At the BLYP level, the strontium copper oxide SrCuO<sub>2</sub> in Cmcm shows an electronic DOS in a window of about ±0.2 eV centered on the Fermi energy of 0.174 states/eV per atom.

According to WC, LuInOS in Cmme has an electronic DOS in a window of about ±0.2 eV centered on the Fermi energy of 0.281 states/eV per atom.

According to N12, the magnesium lanthanum cobalt phosphide MgLaCo<sub>2</sub>P<sub>2</sub> in P-3m1 has an electronic DOS in a window of about ±0.2 eV centered on the Fermi energy of 0.722 states/eV per atom.

At the DFT (LDA) level, MgScTiCSn in Pmmm (+2.25% uniaxial strain along [010], other dimensions held) shows an electronic DOS in a window of about ±0.2 eV centered on the Fermi energy of 0.593 states/eV per atom, a total energy per atom referenced to zero strain of 4.962 meV/atom and a uniaxial stress σ (positive in tension) of 4.160 GPa.

At the r2SCAN+SOC level, Zr3NbGa2N2 in P3m1 (on the lattice of Ti3NbGa2N2) shows an electronic DOS in a window of about ±0.2 eV centered on the Fermi energy of 0.394 states/eV per atom.

At the DFT-PBEsol level, LaCuO3 in R-3c (+2.4% uniaxial strain along [0001], other dimensions held) shows an electronic DOS in a window of about ±0.2 eV centered on the Fermi energy of 0.282 states/eV per atom, a total energy per atom referenced to zero strain of 5.559 meV/atom and a uniaxial stress σ (positive in tension) of 6.340 GPa.

At the DFT-r2SCAN level, the ruthenium silicide RuSi in Pnma (cell parameters taken from PtSi) shows an electronic DOS in a window of about ±0.2 eV centered on the Fermi energy of 0.848 states/eV per atom.

At the DFT-HSE06 level, the lanthanum cobalt germanide La<sub>2</sub>CoGe in R3m (cell parameters taken from La<sub>2</sub>CoSi) shows an electronic DOS in a window of about ±0.2 eV centered on the Fermi energy of 0.600 states/eV per atom and a Fermi-surface average of v<sub>F</sub> of 3.100 10⁵ m/s.